Simulation summary

Crystal, Space group, System, Method, Remark, Result
dissociation step N2* → 2N* on the silicon-terminated (011) surface of PtSi (indexed with b < a < c), -, -, r²SCAN+rVV10//rev-vdW-DF2, the same calculation in rev-vdW-DF2 missed its lab check; a structure isn't fully relaxed; the surface itself rearranges; a much lower path may exist, transition-state energy relative to the adsorbed reactant 3.13 eV; apparent activation energy relative to the gas-phase reactant 3.01 eV
Mo, Im-3m, "under a constant hydrostatic pressure of 8 GPa, in tension along [100], other stresses relaxed, stress and strain counted from the hydrostatic state", DFT (r2SCAN), -, "lowest phonon frequency at 12.5% tensile strain (small-supercell wavevectors, translational modes excluded, negative if imaginary) 2.00 THz"
zircon-type HfSiO4, -, "Si-site P (P_Si), overall spin moment 1 μB when the defect charge is -2, 0 μB when it is -3", hybrid DFT (HSE06), one charge is never the lowest (negative U); it has rearranged away from the named sites; such energies were too low in their lab check, vertical photoionisation energy for electron release from charge state -3 3.59 eV; vertical photoluminescence energy for hole capture at charge -3 3.65 eV
clean W(110) surface, -, "reaction [C2H5O]* + HfCp(NMe2)3 → NMe2* + [C2H5O]Hf(C5H5)(NMe2)2 (HfCp(NMe2)3 = (cyclopentadienyl)tris(dimethylamido)hafnium) at a full inhibitor layer of ethanol (bound by EtOH → C2H5O* + ½ H2; 6.7 per nm²), less one molecule per cell,, 1.48 nm² supercell", rev-vdW-DF2//r²SCAN+rVV10, "not checked against measurements; a structure isn't fully relaxed; from a constrained structure, not a true saddle; the reference layer relaxed to a lower form", ETS − E(separated reactants) 3.59 eV
a-In-Ga-O (cation ratio In:Ga = 1:1), -, "Ga atom (neighbours O at 1.82, 1.88, 1.94, 2.00 and 2.01 Å; nearest metal Ga at 2.99 Å; 2.38 Å from the defect) at interstitial H (charge +1; as a hydroxyl; nearest metals Ga at 2.4 Å, Ga at 2.5 Å, In at 2.5 Å, In at 2.6 Å and Ga at 3.1 Å)", LAK ΔSCF on r²SCAN geometries, "not checked against measurements; a learned potential made the glass; without the cell's charged background, about 0.2 eV higher per unit of positive charge", Ga 2p core-level shift (CLS) from the mean Ga binding energy in the pristine film 0.12 eV
"TiSi2(131) surface step CH3C(ad) → CH2C(ad) + H(ad) (Strukturbericht C54, Si/Ti-terminated, cell edges a < b < c)", -, -, harmonic transition-state theory on RPBE//rev-vdW-DF2, -, "base-10 logarithm of the forward reaction rate constant in s⁻¹ at 200 °C 7.3; base-10 logarithm of the forward reaction rate constant in s⁻¹ at 300 °C 8.3; base-10 logarithm of the forward reaction rate constant in s⁻¹ at 400 °C 8.9; log₁₀(k_−1/s⁻¹), reverse step, per site with θ = 1 for each reacting adsorbate, T = 300 °C 9.6"
[Mn(H2O)6]²⁺ + HPO4²⁻ = [Mn(HPO4)(H2O)5] + H2O (aqueous), -, "ligand, in any protonation state: phosphate", LC-ωPBE-D3(BJ)/SMD//B3LYP-D4 with no outer waters, the same calculation in ωB97M-V/SMD missed its lab check; the method's mean absolute error on like measurements is 8.8 log units, log10 K_assoc at T = 25 °C 11.9
4H-SiC, -, "complex formed by a C monovacancy and Si-site As (V_C–As_Si), lowest-energy configuration for each charge state", hybrid DFT (HSE06), it may have changed its form; not checked against measurements, thermodynamic transition level ε(0/-1) relative to the valence band maximum under +2% biaxial strain in the (001) plane 1.982 eV
Be-doped monoclinic ZrO2 (P21/c) with Be on 9.38% of cation sites and charge-compensating vacancies on 4.69% of O sites, -, "fully relaxed, single Zr29Be3O61 SQS", r²SCAN+rVV10, -, "tr(ε^S)/3 (static, relative) 18.1; smallest principal component of the clamped static dielectric tensor 15.9; second-largest principal static permittivity at constant strain 18.9; highest principal static k value at fixed strain 19.6"
gas-phase DEA reaction CHF=CF + e⁻ → C2HF + F⁻, -, "parent molecule: 1,2-difluorovinyl radical", PBE0-D3(BJ)//ωB97X-D3(BJ), not checked against measurements, reaction threshold energy from thermochemistry at 0 K -0.65 eV
gaseous OBr2⁻, -, "doublet, anion of: oxygen dibromide", ωB97X-D3(BJ), -, Hirshfeld atomic charge of O -0.32 e; lowest Hirshfeld (stockholder) charge at any one bromine centre -0.53 e; Hirshfeld charge of the most positive bromine atom -0.16 e; Hirshfeld spin density on O 0.48; lowest Hirshfeld atomic spin density among the Br atoms 0.05; maximum Hirshfeld spin population ρs(Br) 0.47
Co, Fm-3m, "free-standing (100) slab, 0.69 nm thick,, at 300 K, for charge transport in the [011] direction in a slab of 4 atomic planes", r²SCAN on rescaled PBEsol geometries, not checked against measurements; a lower magnetic state may have been missed, "ballistic-limit G/W 12.3 G₀/nm; Sharvin conductance per unit area 1.36 ×10¹⁵ S/m²; ballistic conductance per unit area relative to bulk 1.05; relative conductivity σ/σ_bulk (constant-τ approximation, same τ for both) 0.987; majority-spin fraction of the ballistic conductance 46 %"
amorphous In2O3, -, "In atom (bonded to 6 O; 3.93 Å from the defect) at interstitial H (charge +1; as a hydroxyl; nearest metals In at 2.5 Å, In at 2.5 Å, In at 2.6 Å, In at 2.7 Å and In at 2.8 Å)", HSE06 on r²SCAN geometries, "such values missed their lab check, which had only other elements; a learned potential made the glass", ¹¹⁵In NQCC (C_Q) -227 MHz
dissociative ionization of gaseous Co(CO)2(NO)(PH3) by electron impact to give Co(CO)(NO)(PH3) + CO⁺ + 2 e⁻, -, -, B2GP-PLYP-D3(BJ)//ωB97X-D3(BJ), not checked against measurements, reaction threshold energy from thermochemistry at 0 K 15.65 eV
amorphous Al2O3 with 7.2 OH per nm², -, "surface Al atom (bonded to 4 O, and to O of the adsorbate; 1.7 Å below the adsorbate-free surface's top heavy atom) beside reacted HCOOH (split into CHO2 (on Al) and H (on O)), coverage 0.90 per nm²", r²SCAN ΔSCF on r²SCAN+rVV10 geometries, "one small patch, and a learned potential made the glass; the surface is metastable, as it has a lower form; other products may be lower", Al 2p3/2 BE shift from the substrate signal 0.58 eV; ΔBE_initial(Al 2p3/2) vs. substrate peak 0.37 eV; final-state term of ΔEB(Al 2p3/2) relative to the substrate peak 0.21 eV
"amorphous multicomponent oxide with In, Ga and Zn cations in a mole ratio of 3:1:2", -, "In atom (bonded to 5 O; 3.37 Å from the defect) at interstitial H (charge -1; as H on metal; nearest metals Zn at 1.7 Å, Ga at 1.8 Å, In at 2.6 Å, Ga at 3.2 Å and Zn at 3.2 Å)", DFT (r2SCAN), "not checked against measurements; a learned potential made the glass; usually not the lowest form at this charge; without the cell's charged background, about 0.2 eV higher per unit of positive charge; with the core hole its sign may differ", initial-state In 1s core-level shift (CLS) from the mean In binding energy in the defect-free film -0.34 eV; defect-induced initial-state shift in the In 1s binding energy of the same atom -0.25 eV